{"formula": "Ir2Re", "sg": "Cmcm, orthorhombic", "xc": "r2SCAN", "shear modulus G [GPa]": 215, "elastic modulus [GPa]": 546}
{"formula": "Nb12Ta7N20", "sg": "P63/mmc, hexagonal", "xc": "r2SCAN", "shear modulus G [GPa]": 206, "elastic modulus [GPa]": 510}
{"formula": "MoMgN2", "sg": "R3m, rhombohedral", "xc": "r2SCAN", "shear modulus G [GPa]": 191, "elastic modulus [GPa]": 461}
{"formula": "Al4La7CsGe4As2Te2", "sg": "R-3m, rhombohedral", "xc": "r2SCAN+rVV10", "shear modulus G [GPa]": 37, "elastic modulus [GPa]": 92}
{"formula": "Al2OsRu2Ti", "sg": "P-3m1, trigonal", "xc": "r2SCAN", "shear modulus G [GPa]": 115, "elastic modulus [GPa]": 297}
{"formula": "CaAs2O6", "sg": "P-31m", "xc": "r2SCAN", "shear modulus G [GPa]": 73, "elastic modulus [GPa]": 185}
{"formula": "CaFeO4", "sg": "I41/a", "xc": "r2SCAN+U", "shear modulus G [GPa]": 35, "elastic modulus [GPa]": 94}
{"formula": "Y5Ir3", "sg": "P4/ncc", "xc": "r2SCAN", "shear modulus G [GPa]": 30, "elastic modulus [GPa]": 81}
{"formula": "Y2Cu15", "sg": "R-3m", "xc": "r2SCAN", "shear modulus G [GPa]": 36, "elastic modulus [GPa]": 98}
{"formula": "Y4Sb3Te", "sg": "Pmmm, orthorhombic", "xc": "r2SCAN+rVV10", "shear modulus G [GPa]": 42, "elastic modulus [GPa]": 104}
{"formula": "Zr3Al2Ge", "sg": "Cmcm", "xc": "r2SCAN", "shear modulus G [GPa]": 68, "elastic modulus [GPa]": 171}
{"formula": "TaScNiMgO6", "sg": "R3, rhombohedral", "xc": "r2SCAN+U", "shear modulus G [GPa]": 90, "elastic modulus [GPa]": 231}
{"formula": "YHfB4", "sg": "P6/mmm", "xc": "r2SCAN", "shear modulus G [GPa]": 209, "elastic modulus [GPa]": 468}
{"formula": "WO8P2", "sg": "C2/m, monoclinic", "xc": "r2SCAN+rVV10", "shear modulus G [GPa]": 44, "elastic modulus [GPa]": 107}
{"formula": "RhW", "sg": "Pmma, orthorhombic", "xc": "PBEsol", "shear modulus G [GPa]": 162, "elastic modulus [GPa]": 416}
{"formula": "LaTlSe2", "sg": "R-3m, rhombohedral", "xc": "r2SCAN+rVV10", "shear modulus G [GPa]": 21, "elastic modulus [GPa]": 55}